Within GGA-PBEsol, Au₂Al in P-62m (remark: doubtful) is found to have a room-temperature resistivity of 20 micro-ohm cm. When Au2Al (phase not stated) is measured, the resistivity is 13.1 μΩ cm.